Within r2SCAN+rVV10, tetragonal RhCu2Zn3 [P4/mmm] is found to have a N(E) within ~0.2 eV of EF of 0.279 states/eV per atom.
NaAlSnO4 [I-4] was studied in MACE-MPA-0 (machine-learned potential), where its stiffness matrix element C44 equals 27.10 GPa, its VRH Poisson's ratio equals 0.272, its vL (polycrystal) equals 4.596 km s⁻¹, its transverse acoustic velocity vT in polycrystalline form equals 2.570 km s⁻¹ and its Debye characteristic temperature from elastic data equals 336.2 K.
Within HSE06, tetragonal NaGaSnO4 [I-4] is found to have a computed smallest direct gap of 4.050 eV and a hole effective mass mh* harmonically averaged over directions of 1.309 m₀.
Within PET-OMat-S (machine-learned potential), tetragonal ZrIr2Ni [P4/mmm] is found to have a stiffness matrix element C44 of 145.1 GPa, a VRH Poisson's ratio of 0.282, a vL (polycrystal) of 5.190 km s⁻¹, a transverse acoustic velocity vT in polycrystalline form of 2.860 km s⁻¹ and a Debye characteristic temperature from elastic data of 385.1 K.
Within SCAN, AlBN2 [P-4m2] is found to have a computed smallest direct gap of 3.658 eV.
Within SevenNet-0 (machine-learned potential), K3Ag3BiP [R3m] is found to have a compression modulus of 16 GPa.
Within MACE-MPA-0 (machine-learned potential), trigonal MoTiSiC3 [P3m1] is found to have a wavenumber of the lowest-lying optical phonon at the Brillouin zone centre (negative if imaginary) of 72.21 cm-1.
Within rVV10, monoclinic Sn2PbGeSe8 [P2/m] is found to have a N(E) within ~0.4 eV of EF of 0.553 states/eV per atom.
tetragonal GaAl2BN4 [I-42m] was studied in r2SCANh, where its computed smallest direct gap equals 4.362 eV.
ZrNbC [P-62m] was studied in LAK, where its computed bandgap energy equals 0.00 eV.
triclinic CsK3H4O4 [P1] was studied in r2SCAN+D3(BJ) (remark: doubtful: it includes the strain energy of another functional's geometry), where its alloy formation enthalpy from the Cmc21 parent compounds KHO and CsHO equals 24.14 meV atom⁻¹.
TiNi4Au [F-43m] was studied in PBEsol, where its computed bandgap energy equals 0.00 eV.
orthorhombic ZnAs2 [Pna21] was studied in PET-MAD-S 1.6 (machine-learned potential), where its E_form equals -0.21 eV atom⁻¹. Measurements on ZnAs2 (P21/c) find a formation enthalpy of -10 kcal/mol (298 K).
hexagonal MgLaCu2 [P63/mmc] was studied in HSE06 (remark: doubtful: it includes the strain energy of another functional's geometry), where its E_form equals -0.19 eV atom⁻¹.
cubic MgNiAgIn [F-43m] was studied in SCAN, where its computed bandgap energy equals 0.00 eV.
orthorhombic HfTaNbC2 [Imm2] (under biaxial strain of +2% in the (001) plane) was studied in MACE-MPA-0 (machine-learned potential), where its total energy per atom referenced to zero strain equals 14.35 meV atom⁻¹ and its average in-plane stress (σxx + σyy)/2 (tensile > 0) equals 8.068 GPa.
Within r2SCAN, rhombohedral ZnIrF6 [R-3] is found to have an E_form of -2.01 eV atom⁻¹.
rhombohedral MnSiO3 [R-3] was studied in PBEsol+SOC, where its computed smallest direct gap equals 2.210 eV.
YAgSe2 [P-3m1] was studied in r2SCANh, where its computed bandgap energy equals 1.79 eV.
Within rSCAN, RhNi2Al3 [P4/mmm] (remark: doubtful: it includes the strain energy of another functional's geometry) is found to have an E_form of -0.80 eV atom⁻¹.
rhombohedral B2NP [R3m] was studied in GFN1-xTB (tight binding), where its transverse acoustic velocity vT in polycrystalline form equals 7.444 km s⁻¹ and its Debye characteristic temperature from elastic data equals 1176 K.
rhombohedral MoV2C2 [R-3m] (fixed ZrV2C2 cell) was studied in HSE06, where its wavenumber of the lowest-lying optical phonon at the Brillouin zone centre (negative if imaginary) equals 146.1 cm-1.
tetragonal ZrTaNb2Ge2 [P4mm] was studied in optB86b-vdW, where its N(E) within ~0.2 eV of EF equals 0.425 states/eV per atom.
hexagonal Ti [P6/mmm] (+1.2% [1-100] uniaxial strain) was studied in PET-MAD-S 1.6 (machine-learned potential) (remark: without LO-TO splitting), where its highest-frequency Γ mode without LO–TO splitting equals 218 cm-1.